First-principles data

At the PBEsol level, rock-salt scandium nitride in Fm-3m, #225 shows a unit cell dimension a of 4.465 angstrom, a theoretical density of 4.400 g/cm3, a ⟨dNN⟩ of 2.233 angstrom and a minimum distance between any two atoms of 2.233 angstrom. Experiment gives it a = 4.51 Å (rock-salt) and a density of 4.21 g/cm³ (cubic, theoretical density).
According to PBE+D3(BJ), As replacing S (AsS) (next to 3 Nb) in NbMoSSe3 in P3m1, #156 (1 in 6) has a substitution energy E_sub of 2.18 eV.